Calculated properties

r²SCAN predicts that ordered Sn<sub>0.9375</sub>Ge<sub>0.0625</sub>S<sub>2</sub> (11-20) (R-3m) has a surface energy of 0.4 J/m2.

r²SCAN gives Ta2Nb2Ru (R-3m) (no spin) a density of 12.68 g/cm³, a cohesive energy of 7.19 eV/atom and a states at Fermi level of 0.519 per eV per atom.

r2SCAN+rVV10 gives arsenopyrite-type FeAsTe an elongation of the equilibrium shape of 1.025, a flatness of the equilibrium shape of 1.18, a share of the equilibrium shape on its main form of face of 27 %, a mean surface energy of the equilibrium shape of 1.30 J/m², a formation energy of a 5 nm particle of 0.033 eV per atom and a sphericity of the equilibrium shape of 0.91.

r²SCAN predicts that MnFeAl<sub>2</sub> (Pmmm) has a mean energy of a set of vacancies of 1.37 eV.

PBEsol gives A15 Mo<sub>3</sub>Sn (210) a surface energy of 2.5 J/m2.

G0W0 with the Bethe-Salpeter equation (from r2SCAN) predicts that Bi<sub>6</sub>MoO<sub>12</sub> (R-3) (remark: estimated for the indirect exciton, with the direct one at 2.76 eV) has a computed optical gap by G0W0 and the Bethe-Salpeter equation of 2.45 eV.

r2SCAN+rVV10 gives a v<sub>Te</sub>[0] center in ZnMnTe<sub>2</sub> (R3m) (Te-rich limit) a defect formation energy of 3.5 eV.

r²SCAN gives ThAl2 (P6/mmm) (remark: another defect is cheaper) an energy of the cheapest swap of two unlike atoms of 4.74 eV.